{"formula": "an isolated pair of neutral Al and Ba atoms", "case": "lowest electronic state found, spin-unrestricted", "xc": "scalar-relativistic r2SCAN", "number of unpaired electrons (nα − nβ) at r = 0.6 Å": 3, "number of unpaired electrons (nα − nβ) at r = 0.7 Å": 3, "number of unpaired electrons (nα − nβ) at r = 0.8 Å": 5, "number of unpaired electrons (nα − nβ) at r = 0.9 Å": 5, "number of unpaired electrons (nα − nβ) at r = 1 Å": 5, "number of unpaired electrons (nα − nβ) at r = 1.1 Å": 3}
{"formula": "one added water molecule (whole or as two hydroxyls) in amorphous In-Zn oxide (In:Zn = 1:5)", "case": "at a site beside a void where it rests at charge 0 as two hydroxyls, with O bonded to Zn at 2.05 Å, Zn at 2.06 Å, Zn at 2.21 Å, and O bonded to Zn at 1.95 Å, Zn at 2.01 Å, Zn at 2.05 Å, Fermi level at the conduction band minimum, against water vapour", "xc": "HISS", "remark": "a learned potential made the glass; not checked against measurements, and a related check on crystals missed; without dispersion; one site in one model; includes a lasting rearrangement of the glass", "E^f (q = 0) [eV]": -0.20}
{"formula": "Be-Hf co-doped wurtzite AlN with 4.17% Be and 4.17% Hf on the cation sites", "case": "zero external stress, single Al44Be2Hf2N48 SQS cell, concerted ferroelectric switching via layered hexagonal geometry", "xc": "PBEsol", "remark": "not checked against measurements", "ferroelectric switching barrier [meV per formula unit]": 169.7, "energy of the switched state referenced to the as-built state, dopants staying on the same sites [meV per formula unit]": -0.4, "switched charge density along c divided by two (Ps) [μC/cm²]": 131.3}
{"formula": "a-InGaZnO4 obtained at a quenching rate of 270 K ps⁻¹", "case": "In atom (bonded to 5 O and 1 H; to 5 O without the defect; 2.06 Å from the defect) at interstitial H (charge -1; as H on metal; nearest metals Zn at 1.6 Å, In at 2.1 Å, Ga at 2.3 Å, Ga at 2.9 Å and Ga at 3.0 Å)", "xc": "LAK on r2SCAN geometries", "remark": "such values missed their lab check, which had only other elements; a learned potential made the glass; usually not the lowest form at this charge; the sign means little, as η is near 1", "quadrupole coupling constant C_Q of ¹¹⁵In [MHz]": 123}